Simulation summary

- Cu4I3Cl (space group P-43m, no. 215): GFN1-xTB (tight binding) energy of mixing from CuI and CuCl in the F-43m structure 17.68 meV/atom